Calculated properties

1. baddeleyite-type HfO₂, boron at an interstitial site (Bᵢ), spin state with total moment 0 μB for defect charge -1 and 1 μB for defect charge -2: HSE06 + one-dimensional multiphonon theory (remark: one charge is never the lowest (negative U); such values missed their lab check badly, and real capture can be far faster) electron-capture cross section of the -1 charge state at room temperature, direct multiphonon process 1.6e-18 cm², electron-capture cross section of the -1 charge state at 150 K, direct multiphonon process 4.5e-20 cm², electron-capture cross section of the -1 charge state at 450 K, direct multiphonon process 8.1e-18 cm², nonradiative electron capture coefficient at room temperature, direct multiphonon emission, for a center initially in charge state -1 1.5e-11 cm³/s, E_a of the electron capture cross section around 300 K, defect initially in charge state -1 0.12 eV
2. wurtzite GaN [#186], gallium on the nitrogen site (GaN), spin state with total moment 1 μB for defect charge -1 and 0 μB for defect charge -2: DD-r2SCAN + one-dimensional multiphonon theory with HSE06 coupling (remark: the carrier changes its orbital on the way; other routes probably dominate; such values missed their lab check badly, and real capture can be far faster) electron-capture cross section of the -1 charge state at room temperature, direct multiphonon process 3.2e-20 cm²